First-principles data

- SnS grown at 300 °C (anion share 1) with Na at a doping level of 10^16.3 cm⁻³: VASP (PBEsol with hybrid band edges) log10 of the holes per cm³ 18.29, acceptor level 0.00140 eV, supersaturation -0.566 eV
- ZnTe grown in a hydrogen ambient (10^−1 bar, 1000 °C, anion share 0.5) with As at a doping level of 10^18.3 cm⁻³ and given a post-growth anneal at 500 °C: VASP (PBEsol) log10 of the holes per cm³ 18.94, acceptor level 0.0447 eV, log10 of the solubility per cm³ 20.22, supersaturation -0.800 eV
- GaP, doped with 10^17 cm⁻³ Be, grown at 1000 °C with anion share 0.3: VASP (PBEsol with hybrid band edges) log10 of the holes per cm³ 16.98, log10 of the compensating charge per cm³ 12.8, log10 of the solubility per cm³ 20.39, supersaturation -1.30 eV
- CdTe with 50% ZnTe, doped with 10^19.3 cm⁻³ Li, grown at 1000 °C with anion share 0.9: VASP (PBEsol) log10 of the holes per cm³ 19.42, acceptor level 0.0472 eV, log10 of the solubility per cm³ 21.26, supersaturation -0.548 eV